DFT results

1. chalcopyrite MgSiAs2 in I-42d, Mn substituting for Si, 1 in 8: r2SCAN+rVV10 net spin magnetization integrated over the cell 3 μ_B, maximum local spin moment 3.575 μ_B
2. (010) V₂NiS₄ surface in C2/m, no. 12, 6.3 Å film: r2SCAN meta-GGA vacuum work function 5.20 eV